Computed values

Crystal & Symmetry & Case & Method & Remark & ΔE relative to the B1 phase [meV per atom] \\
\hline
CsCl-type PbSe & - & - & r²SCAN & doubtful: it includes the strain energy of another functional's geometry & 262.7 \\
CsCl-type AgCl & - & - & GGA-PBE & doubtful: it includes the strain energy of another functional's geometry & 139.7 \\
GeSb & F-43m & - & GGA-PBE & doubtful & 143.6 \\
wurtzite MgO & - & - & GGA-PBE & doubtful: it includes the strain energy of another functional's geometry & 69.20 \\
wurtzite AlSb & - & input structure: wurtzite (B4) & GGA-PBE & - & -207.2 \\
alpha-GeTe & - & - & r2SCAN+rVV10 & doubtful: it includes the strain energy of another functional's geometry & -26.58 \\
orthorhombic GeS & - & - & rVV10 & - & -45.90 \\
vanadium selenide (VSe) & P6₃mc, #186 & - & PET-OMat-S (machine-learned potential) & - & 63.97 \\